DFT (r2SCAN) run on BeCdSn2P4 (space group I-4) finished: magnetic moment per atom = 0.00 Bohr magnetons per atom
r²SCAN+U run on Cu2NiSiO5 (space group C2/c) (remark: the magnetic order is undecided) finished: magnetic moment per atom = 0.00 Bohr magnetons per atom
DFT (r2SCAN) run on Sc2In3 (space group P4/m) (remark: the magnetic order is undecided) finished: magnetic moment per atom = 0.07 Bohr magnetons per atom
DFT (r2SCAN) run on Na2SrO2 (space group P-3m1) finished: magnetic moment per atom = 0.00 Bohr magnetons per atom
DFT (r2SCAN) run on Ra3RuO7 (space group P4/mbm) (remark: the magnetic order is undecided) finished: magnetic moment per atom = 0.00 Bohr magnetons per atom
r²SCAN+rVV10 run on monoclinic Ga2S3 (space group Cc) finished: magnetic moment per atom = 0.00 Bohr magnetons per atom
r²SCAN+rVV10 run on BiSc5Se4 (space group Immm) finished: magnetic moment per atom = 0.00 Bohr magnetons per atom
DFT (PBEsol) run on Ba3Lu2O6 (space group I4/mmm) finished: magnetic moment per atom = 0.00 Bohr magnetons per atom
DFT (r2SCAN) run on Ti3ZnB4 (space group Pmmm) finished: magnetic moment per atom = 0.00 Bohr magnetons per atom
DFT (r2SCAN) run on Fe3Ir (space group Fm-3m) finished: magnetic moment per atom = 2.39 Bohr magnetons per atom
DFT (r2SCAN) run on LiInW2O8 (space group C2/c) finished: magnetic moment per atom = 0.00 Bohr magnetons per atom
r²SCANh run on Dy(OH)2Br (space group P21/m) (remark: 4f moments left out) finished: magnetic moment per atom = 0.00 Bohr magnetons per atom
DFT-LDA run on BaRuB (space group P4/nmm) finished: magnetic moment per atom = 0.00 Bohr magnetons per atom
DFT (r2SCAN) run on NaAgPdSe2 (space group C2/m) finished: magnetic moment per atom = 0.00 Bohr magnetons per atom
DFT (r2SCAN) run on Hf2Ti2C3 (space group R-3m) (remark: the magnetic order is undecided) finished: magnetic moment per atom = 0.04 Bohr magnetons per atom
DFT (r2SCAN) run on CaCrTeO6 (space group P-31c) finished: magnetic moment per atom = 0.00 Bohr magnetons per atom